With SOGGA, we obtain for MgIn2HfN4 (space group P2/m) an atomic volume of 11.7 Å^3/atom.

Calculations on Cu2C3S3 (space group P-1, no. 2) with r²SCAN yield a density of states within about 0.4 eV of the Fermi energy of 0.209 states/eV per atom.

Calculations on CuAg5Sn2 (space group Pm, no. 6) (-1.5% [001] uniaxial strain, lateral dimensions fixed) with PBEsol yield a theoretical bandgap energy of 0.00 eV.

Calculations on Mg2Pb2SSe3 (space group P3m1) with HSE06 yield a theoretical bandgap energy of 1.98 eV.

Calculations on Ba2UCrO6 (space group Fm-3m, no. 225) with mTASK yield a net magnetic moment μ of 0.40 μB/atom.

With rVV10, we obtain for C2H6Hg2O6S2 (space group C2/c, no. 15) (P = 6 GPa) a theoretical bandgap energy of 2.49 eV.

With r²SCAN, we obtain for Hg3Zn2S5 (space group I-4m2) an atomic volume of 23.3 Å^3/atom.

With rev-vdW-DF2, we obtain for SnClI (space group Pnma, no. 62) (ε_[010] = -1%, uniaxial) a strain energy per atom of 0.246 meV atom⁻¹ and an applied uniaxial stress (σ > 0 for tension) of -0.256 GPa.

With PBEsol, we obtain for Y2ZnSnO6 (space group C2/m, no. 12) an onset energy of strong light absorption (abs. coeff. 10/μm) of 4.262 eV, a reflectance at 589 nm of 14.63 %, a n at 589 nm of 2.239, a k (589 nm) of 0.000, a n at 193 nm of 2.700 and a k (193 nm) of 1.122.

With TM, we obtain for CrRuFe2P4 (space group Pm) a density of states within about 0.2 eV of the Fermi energy of 0.356 states/eV per atom, a DOS spin polarization near EF of -61.56 % and a maximum site-projected spin moment of 1.136 μB.

Calculations on YPb2 (space group Cmcm, no. 63) with r²SCAN yield a heat of formation of -0.53 eV/atom. When YPb2 (phase not stated) is measured, the formation enthalpy is -111.7 kJ/mol, or -0.3859 eV/atom (direct isoperibol calorimetry).

With r²SCAN, we obtain for La10Ag8LiZn (space group I4/mmm, no. 139) a density of states within about 0.4 eV of the Fermi energy of 0.996 states/eV per atom.